Simulation summary

Calculations on a neutral Al-site vacancy (V_Al) (site 2 of 3) in Sr2Pt3NiAl4 (No. 115) (30-atom host supercell, chemical potentials taken from the elemental phases) with DFT (r2SCAN) yield a formation energy of 2.1 eV.

With DFT (PBEsol), we obtain for a neutral Sc antisite on the Ge site (Sc_Ge) in Sc3Fe4Ge2Si2 (No. 71) (calculated in a cell of 33 atoms) (remark: not the ground state) a density of states within about 0.4 eV of the Fermi level of 0.871 states/eV per atom, a spin polarisation near the Fermi level of -32.66 %, a net spin moment of the cell of 15.64 μB and a largest spin moment on one atom of 1.570 μB.